First-principles data

tetragonal Fr₂In₃ [I4/mmm, no. 139] | DFT-r2SCAN | Bader volume averaged over Fr sites: 46.8 Å³ | Bader volume averaged over In sites: 39.2 Å³
monoclinic Ni₂PdPt₂ [C2/m, no. 12] | DFT-r2SCAN | Bader volume averaged over Ni sites: 10.3 Å³ | Bader volume averaged over Pd sites: 14.2 Å³ | Bader volume averaged over Pt sites: 16.5 Å³
tetragonal Mn₂Rh₉Zn [P4/mmm, no. 123] | DFT-r2SCAN | Bader volume averaged over Mn sites: 9.7 Å³ | Bader volume averaged over Rh sites: 14.9 Å³ | Bader volume averaged over Zn sites: 10.3 Å³
rhombohedral Na₃CoGa₃O₈ [R3̄m, no. 166] | r2SCAN+U | Bader volume averaged over Na sites: 7.8 Å³ | Bader volume averaged over Co sites: 6.8 Å³ | Bader volume averaged over Ga sites: 7.1 Å³ | Bader volume averaged over O sites: 13.5 Å³
SrNi5In [R-3m] | DFT-r2SCAN | Bader volume averaged over Sr sites: 15.8 Å³ | Bader volume averaged over Ni sites: 13.8 Å³ | Bader volume averaged over In sites: 19.2 Å³
Zr3Al [I4/mmm] | DFT-r2SCAN | Bader volume averaged over Zr sites: 20.2 Å³ | Bader volume averaged over Al sites: 24.2 Å³
Pd8Al2Bi [Cm] | DFT-r2SCAN | Bader volume averaged over Pd sites: 17.9 Å³ | Bader volume averaged over Al sites: 6.9 Å³ | Bader volume averaged over Bi sites: 18.7 Å³
tetragonal YAl₂Sn [P4/mmm, no. 123] | DFT-r2SCAN | Bader volume averaged over Y sites: 16.0 Å³ | Bader volume averaged over Al sites: 20.3 Å³ | Bader volume averaged over Sn sites: 28.8 Å³